Computed values

Calculations on sphalerite (zinc sulfide) with r2SCAN+rVV10 yield an ω_TO(Γ) of 279 1/cm. As measured, it has a zone-centre TO phonon of 34.3 meV (zincblende, single crystal, 300 K, inelastic neutron scattering).

With PET-MAD, harmonic, on a structure that the potential relaxed and DFT didn't, we obtain for zinc-blende indium arsenide an ω_TO(Γ) of 207 1/cm. As measured, it has a zone-centre TO phonon of 6.57 THz (cubic).